HfGa2Al (I-4m2) by r2SCAN meta-GGA => calculated electronic band gap 0.00 eV
NaGdCd10O8S4 (P1) by HSEsol (remark: the magnetic order is undecided) => net magnetization 0.29 μB/atom
Li2NdCuOTeS (No. 59) by r2SCAN+rVV10 => formation enthalpy -1.76 eV/atom
MnFeCo2 (No. 123) by r2SCAN meta-GGA => density 8.27 g/cm³, decomposition energy (negative if stable) 15 meV/atom, energy of cohesion 4.54 eV/atom, electronic DOS g(E_F) 0.32 per eV per atom
Ir4Zn3Ga (No. 229) by r2SCAN meta-GGA => K_0 239 GPa
AlRhO3 (No. 194), (0001)-oriented surface by r2SCAN meta-GGA => surface energy per unit area 2.07 J/m²
Y8In7SbO24 (P-1), (011) surface by r2SCAN meta-GGA => surface energy per unit area 1.04 J/m²
RbLi6(BO3)2F (No. 62) by r2SCAN meta-GGA => calculated electronic band gap 5.12 eV
FeNi4Pt4Au2 (No. 166) by r2SCAN meta-GGA (remark: the magnetic order is undecided) => max. atomic moment 3.22 Bohr magnetons, saturation magnetization 0.57 T, absolute spin polarisation at the Fermi level 55 %, energy of the lowest non-ferromagnetic order relative to the ferromagnetic state 3 meV per magnetic atom
Cs8Mo3O12(AsO4) (No. 1) by r2SCAN+U => K_0 22 GPa
Li2CoN (No. 164) by r2SCAN meta-GGA => mean surface energy of the equilibrium morphology 0.68 J/m², percentage of total facet area from the dominant form in the equilibrium morphology 82 %, flatness of the equilibrium crystal shape 1, particle elongation (Gibbs–Wulff construction) 3.64, sphericity of the Wulff shape 0.77, nanoparticle formation energy (size 5 nm) -0.308 eV/atom
Bi6MoO9Cl6 (No. 12) by r2SCAN+D4 => net magnetization 0.00 μB/atom
BiCuMo3O12 (P21/c) by HSE06 hybrid DFT => calculated minimum direct band gap 1.73 eV
Ga2O3 (No. 166) by r2SCAN meta-GGA => r2SCAN electronic dielectric constant 3.73 [experiment: Ga2O3 (β, C2/m): electronic permittivity 3.57]
MgGe3O7 (P-1), (010) surface by r2SCAN meta-GGA => surface energy per unit area 0.99 J/m²
MgRh2Ga (P63/mmc), (11-21) surface by r2SCAN meta-GGA => work function Φ 4.38 eV
Na2Cd (No. 194) by r2SCAN+rVV10 => density 3.08 g/cm³, decomposition energy (negative if stable) 104 meV/atom, energy of cohesion 1.15 eV/atom, electronic DOS g(E_F) 0.39 per eV per atom
Th3(BO3)4 (I-43d) by r2SCAN meta-GGA => formation enthalpy -3.07 eV/atom
ZnGaAlO4 (No. 74), neutral V_O by r2SCAN meta-GGA => vacancy-induced change in total magnetic moment 0.00 Bohr magnetons
La4Cu2O (I4/mmm), (112) surface by r2SCAN meta-GGA => energy of adsorption of H2O (r²SCAN meta-GGA) -0.87 eV, energy of adsorption of NH3 (r²SCAN meta-GGA) -0.83 eV, E_ads(H2O) − E_ads(NH3) (r2SCAN) -0.040 eV
Zr5Sn6Se16 (Cm) by rev-vdW-DF2 => density 5.59 g/cm³, decomposition energy (negative if stable) 25 meV/atom, electronic DOS g(E_F) 0.22 per eV per atom
ZrCu2P2 (No. 62) by r2SCAN meta-GGA => calculated electronic band gap 0.00 eV
Hg3ZnTe4 (No. 215) by r2SCAN+rVV10 => formation enthalpy -0.25 eV/atom
TlBiS2 (No. 194) by HSE06 with spin-orbit coupling => calculated electronic band gap 0.49 eV [experiment: TlBiS2 (R-3m): band gap 0.4 eV]